DFT results

[r2SCAN ΔSCF] α-quartz GeO2, H interstitial (H_i), charge +1, atom: O with 1 H at 1.00 Å and 2 Ge at 1.88 to 1.90 Å, 1.0 Å from the defect (remark: such values missed their lab check): change in oxygen 1s binding energy from its perfect-crystal value = 3.11 eV, initial-state component of the oxygen 1s XPS chemical shift, referenced to the defect-free host = 2.78 eV, screening contribution to the O 1s binding-energy shift with respect to the pristine crystal = 0.33 eV
[r2SCAN ΔSCF on HSE06 geometries] amorphous Al2O3 on amorphous InGa3Zn2O8, O atom (bonded to 1 H at 0.96 Å, 1 Al at 1.88 Å and 1 Ga at 1.97 Å; bonded to the added H; 0.4 Å into the amorphous Al2O3 from the interface) at an O vacancy with added 2 H (charge +2; 0.9 Å into the amorphous InGa3Zn2O8 from the interface) in a stack (remark: atoms' shifts narrowly missed their lab check; one small model of the interface; includes a wider rearrangement of the stack): O 1s binding energy shift with respect to the same atom without the defect = 1.45 eV
[HSE06 ΔSCF] layer of (001)-oriented m-HfO2 with an amorphous SiO2 underlayer, O atom (bonded to 1 Si at 1.71 Å and 2 Hf at 2.10 to 2.12 Å; 2.1 Å from the defect's centre; 0.5 Å into the monoclinic HfO2 from the interface) at an O vacancy (charge +2; 2.6 Å into the monoclinic HfO2 from the interface) in a stack (remark: atoms' shifts narrowly missed their lab check; one small model of the interface): O 1s binding energy shift with respect to the same atom without the defect = 1.40 eV
[LAK ΔSCF on r2SCAN geometries] InGaZnO4 in the amorphous state, O atom (neighbours Ga at 1.94 Å (which has 5 O), In at 2.08 Å (6 O), Zn at 2.12 Å (5 O), In at 2.39 Å (6 O); 2.18 Å from the defect) at an O vacancy (charge +2; the missing O was bonded to 1 In and 3 Zn; nearest metals Zn at 2.0 Å, Zn at 2.1 Å, In at 2.3 Å, Zn at 2.6 Å and In at 3.2 Å) (remark: not checked against measurements; a learned potential made the glass; without the cell's charged background, about 0.2 eV higher per unit of positive charge): core-electron binding energy shift ΔCEBE of O 1s from the O mean in the defect-free film = 0.14 eV
[HSE06 ΔSCF on r2SCAN geometries] InP, vacancy–O defect pair (VIn–OP), charge -2, atom: O with 3 In at 2.17 Å, part of the defect (remark: such values missed their lab check; one k-point can split like atoms by about 0.3 eV): ΔEB(O 1s) relative to O_P (q = +1) = -1.25 eV
[PBEsol ΔSCF on r2SCAN geometries] α-quartz SiO2, Si vacancy (VSi), charge 0, atom: O with 2 O at 1.45 to 1.46 Å, part of the defect (remark: such values missed their lab check; less sure, as charge may have moved towards the hole): change in oxygen 1s binding energy from its perfect-crystal value = 2.84 eV
[r2SCAN ΔSCF on r2SCAN+rVV10 geometries] clean Ru(0001), O atom (bonded to 3 Ru of the surface; one of 2 alike) of reacted RuO4 (split into O2Ru (on Ru) and 2 × O (on Ru)), adsorbate coverage of 0.99 per nm² (remark: not checked against measurements; other products may be lower): O 1s core-electron binding energy shift (ΔCEBE) relative to O bound to Ru in an isolated RuO4 molecule once the adsorbate-free substrate's work function is added = -4.05 eV, initial-state contribution to the O 1s core-level shift relative to O bonded to Ru in gas-phase RuO4, with the work function of the adsorbate-free surface added = -0.70 eV, core-hole screening part of the O 1s CLS relative to O bonded to Ru in an isolated RuO4 molecule, with the pre-adsorption surface work function added to the binding energy = -3.35 eV
[HSE06 ΔSCF] SiO2/Si(001) (model 2), O atom (bonded to 2 Si at 1.61 to 1.62 Å with an angle of 135°; 3.0 Å from the defect's centre; 3.1 Å into the amorphous SiO2 from the interface) at an O vacancy with added 2 F (charge 0; 0.4 Å into the amorphous SiO2 from the interface) in a stack (remark: atoms' shifts narrowly missed their lab check; one small model of the interface): O 1s binding energy shift with respect to the same atom without the defect = 0.26 eV
[PBEsol ΔSCF on r2SCAN+rVV10 geometries] clean Mo(110), O atom (bonded to H and C, and to Mo of the surface) of intact adsorbed acetic acid, adsorbate coverage of 0.89 per nm² (remark: not checked against measurements): ΔBE(O 1s) vs. O bonded to H and C in AcOH(g), bare-surface work function added = -1.82 eV
[HSE06 ΔSCF on r2SCAN geometries] non-crystalline In–Ga–Zn oxide with [In]:[Ga]:[Zn] = 1:3:2, O atom (of a hydroxyl; neighbours Ga at 1.85 Å (which has 4 O), Zn at 2.12 Å (5 O); H at 0.968 Å; 0.97 Å from the defect) at interstitial H (charge +1; as a hydroxyl; nearest metals Ga at 2.4 Å, Zn at 2.5 Å, Zn at 2.8 Å, Zn at 2.9 Å and Zn at 2.9 Å) (remark: a learned potential made the glass; without the cell's charged background, about 0.2 eV higher per unit of positive charge): core-electron binding energy shift ΔCEBE of O 1s from the O mean in the defect-free film = 1.62 eV
[HSE06 ΔSCF on r2SCAN geometries] non-crystalline In–Ga–Zn oxide with [In]:[Ga]:[Zn] = 3:2:1, O atom (neighbours Ga at 1.82 Å (which has 4 O), In at 2.08 Å (6 O), In at 2.14 Å (6 O)), defect-free quenched configuration #1 (remark: not checked against measurements; a learned potential made the glass): core-electron binding energy shift ΔCEBE of O 1s from the O mean in the defect-free film = -0.16 eV
[r2SCAN ΔSCF] bixbyite In2O3 (space group Ia-3), interstitial O (O_i), charge 0, atom: O with 1 O at 1.50 Å and 2 In at 2.09 to 2.16 Å, part of the defect (remark: such values missed their lab check): change in oxygen 1s binding energy from its perfect-crystal value = 1.68 eV, initial-state component of the oxygen 1s XPS chemical shift, referenced to the defect-free host = 1.16 eV, screening contribution to the O 1s binding-energy shift with respect to the pristine crystal = 0.52 eV